Simulation summary

With PBEsol on HSE06 geometries, we obtain for an interstitial nickel atom in gallium(III) nitride (GaN) (charge +1, spin 1/2, about Cs symmetry, nucleus: Ni with 3 N at 1.92 to 1.98 Å and 6 Ga at 2.31 to 2.46 Å, part of the defect and with the most spin) (remark: transition-metal guests' couplings missed their lab check; the orbital term is left out, and may be large) an axial ⁶¹Ni hyperfine coupling b (A∥ = a + 2b) of 65.0 MHz.